Computed values

At the PBE level, the neutral Y self-interstitial in LiS2Y (R-3m) (28 atoms per supercell, pure elements as reference) (remark: doubtful: it includes the strain energy of another functional's geometry) shows an energy of formation of -0.16 eV.

At the MACE-MPA-0 (machine-learned potential) level, Li4Hf2MoWO12 (C2) shows an average volume per atom of 12.8 Å³/atom.

According to PBEsol, HfNiGeSi (P21/m) has a minimum nearest-neighbour distance of 2.293 Å.

According to MACE-MPA-0 (machine-learned potential), Cl3HK2Na2 (I4/mmm) has a Debye temperature ΘD from the average sound velocity of 263.6 K.

At the PBEsol level, a (0001) slab of tin dioxide (P3_221) (10.4-Å-thick slab) shows a calculated band gap of 1.80 eV. Measurements on bulk SnO2 (tetragonal) find a band gap of 3.6 eV (bulk value).

According to LDA, a (001) slab of C3ScZr2 (I4/mmm) (13.8-Å-thick slab) has a D(E) averaged from about 0.2 eV below to about 0.2 eV above EF of 0.441 states/eV per atom.

At the SevenNet-0 (machine-learned potential) level, MgZnIn4O8 (F-43m) shows an E_f of -1.73 eV/atom.

According to PET-MAD-S 1.6+D3(BJ) (machine-learned potential), Te incorporated on the Sb sublattice in AlInSb2 (P-4m2) (1/16 substitution) has a substitution energy E_sub of -0.34 eV.

At the PBE level, Hf incorporated on the Ti sublattice in titanium monosilicide (Cmmm) (1/16 substitution) shows a D(E) averaged from about 0.4 eV below to about 0.4 eV above EF of 0.626 states/eV per atom.

According to PET-OMAD-S (machine-learned potential), a (100) slab of AlGa (C2/m) (4.7-Å-thick slab) has a surface energy σ of 0.65 J/m2.

At the PBE level, a (111) slab of MgZr3 (Pm-3m) (7.7-Å-thick slab) (remark: doubtful: it includes the strain energy of another functional's geometry) shows a surface energy σ of 1.54 J/m2.

At the PBE level, a (110) slab of CoMoTa2 (Fm-3m) (4.5-Å-thick slab) shows a magnetization M of 0.00 μB per atom.

At the PBEsol level, Zn incorporated on the Si sublattice (next to 4 Pd and 4 Pt) in GePd2Pt2Si (Cm) (1/6 substitution) shows an a-axis lattice constant of 6.969 Å, a length of lattice vector b of 4.079 Å, a unit cell dimension c of 13.54 Å, a ⟨dNN⟩ (dopant site, 8-fold coordination) of 2.516 Å and an atomic volume change ΔΩ/Ω0 of 0.161 %.

According to r2SCAN, a (100) slab of CoFe (Cmmm) (5.6-Å-thick slab) has a magnetization M of 2.45 μB per atom.

At the HSE06@PBE level, a film, in (10-10) orientation, of indium nitride (thickness ~12 Å, Ga replacing the outermost In atoms) shows a calculated lowest direct bandgap of 0.885 eV.

At the LDA+SOC level, HfSe8Ta2Zr (P2/m) shows a D(E) averaged from about 0.4 eV below to about 0.4 eV above EF of 0.428 states/eV per atom.

At the PBE level, a (110) slab of BReW (Fmmm) (8.1-Å-thick slab) shows a work function φ of 4.43 eV.

According to SevenNet-l3i5 (machine-learned potential), the neutral H interstitial in bismuth indate (R32) (30 atoms per supercell, pure elements as reference) has an energy of formation of 0.28 eV.

According to MACE-MPA-0 (machine-learned potential), Ca8Bi4SO (Cmmm) has a bulk elastic modulus of 39 GPa.

At the PBE level, the neutral Sb vacancy in pyrite-type gold diantimonide (Au-rich case, periodic cell with 24 atoms) (remark: doubtful) shows an energy of formation of 1.08 eV.

At the PET-MAD-S 1.6+D3(BJ) (machine-learned potential) level, a (101) slab of defect stannite zinc indium selenide (5.1-Å-thick slab) shows a surface energy σ of 0.49 J/m2.

According to PBE+D4, the (010) surface of GaAl2As3 (Imm2) (18.1 Å film) has a calculated lowest direct bandgap of 1.574 eV.

At the LDA level, Cu2Mg (Fd-3m) shows an E_f of -0.15 eV/atom. Experimentally, Cu2Mg (Fd-3m) has a formation enthalpy of -35 kJ/mol (C15).

At the optB88-vdW level, AlZr (P-6m2) shows a D(E) averaged from about 0.4 eV below to about 0.4 eV above EF of 0.996 states/eV per atom.